- m-zirconium oxide, Mg–Sc complex (MgZr–ScZr), charge -1, atom: Sc with 6 O at 2.08 to 2.26 Å, part of the defect: PBEsol ΔSCF on r2SCAN geometries (remark: such values missed their lab check, which had only other elements) core-level Sc 2p binding-energy shift (relative to Sc on Zr's site at charge -1) 0.02 eV
- cubic scandium(III) oxide, Zr–Zr complex (ZrSc–ZrSc), charge 0, on the Sc site with 6 O at 2.08 to 2.16 Å, atom: Sc with 6 O at 2.08 to 2.32 Å, 3.4 Å from the defect: r2SCAN ΔSCF (remark: such values missed their lab check, which had only other elements) core-level Sc 2p binding-energy shift (relative to the same site in the perfect crystal) -1.46 eV, core-level Sc 2p binding-energy shift (relative to the mean over Sc's sites in the perfect crystal) -1.48 eV, initial-state part of the Sc 2p shift (relative to the same site in the perfect crystal) -0.43 eV, final-state (screening) part of the Sc 2p shift (relative to the same site in the perfect crystal) -1.03 eV